Simulation summary

Task: estimate the r2SCAN molecular dynamics result for one impact of a neutral 25 eV Ar atom on hydroxylated monoclinic HfO₂(001), 7.6 bridging OH groups per square nanometre (incident along the normal, aimed at a point 0.1 Å from the highest Hf atom, on a line that passes 1.83 Å from O at the top and 1.78 Å from O 0.3 Å below the top, slab at 0 K, at the moment of the greatest force on the projectile) (remark: one trajectory, not a mean).
Answer: F_net on the projectile 66.1 eV/Å, distance between the projectile and the nearest Hf atom 1.60 Å, depth of the projectile relative to the highest host atom (positive below, negative above) -0.33 Å and projectile's kinetic energy 2.20 eV

Q: What does DFT-PBEsol give for the band of the O-H stretch of hydrogen-bonded OH bonded to Si (the highest in wavenumber of 3 such; one mode per cell) at the reacting site after the step O-H* + SiMe3(OEt) → O-SiMe2(OEt)* + CH4 on amorphous SiO₂ with a surface OH density of 4.1 nm⁻² (1.5 nm² supercell) (remark: such values missed their lab check in r2SCAN+rVV10; one small patch, and a learned potential made the glass; the product may have lower forms)?
A: The harmonic wavenumber is 3175 cm-1.